ZnCdTe$_{2}$ in R3m, no. 160 by DFT (PBEsol) -> computed energy gap 0.53 eV